We ran MACE-MPA-0+D3(BJ) (machine-learned potential) on ScBi$_3$Sb$_2$Se$_9$ [P3m1] and found that its frequency of the lowest Γ-point optical mode (negative values denote imaginary frequencies) is 14.50 1/cm.